DFT-PBE run on Ta3V intermetallic (space group Fm-3m, cubic) (remark: doubtful: it includes the strain energy of another functional's geometry) finished: ΔH_mix from the Im-3m end members V and Ta = 44.77 meV per atom
WC run on TaV intermetallic (space group Pm-3m, cubic) (remark: doubtful: it includes the strain energy of another functional's geometry) finished: ΔH_mix from the Im-3m end members V and Ta = 28.85 meV per atom